Simulation summary

Crystal	Symmetry	Theory	Formation energy [eV/atom]
rhombohedral Pb4GeTe5	R-3m	optB86b-vdW	-0.31
tetragonal TlLaZrO4	P4/nmm	r²SCAN+rVV10	-3.09
orthorhombic Fe5Co	Cmmm	r2SCAN meta-GGA	-0.09
tetragonal RbLiSe	P4/nmm	r²SCAN+rVV10	-1.39
orthorhombic Ca3AlSb3	Pnma	r²SCAN+rVV10	-1.02
Ca6ZrO8	Fm-3m	r2SCAN meta-GGA	-3.33
rhombohedral Mg4NiRh3	R-3m	r2SCAN meta-GGA	-0.40
rhombohedral Sc7In8NbF48	R-3	PBE0	-3.36
trigonal AlSiCN	P3m1	r2SCAN meta-GGA	-0.93
rhombohedral Ba8La15LuO32	R-3m	HSE06 hybrid DFT	-3.26
orthorhombic Sc6Co5	Immm	r2SCAN meta-GGA	-0.21
hexagonal ScRu2	P63/mmc	r2SCAN meta-GGA	-0.40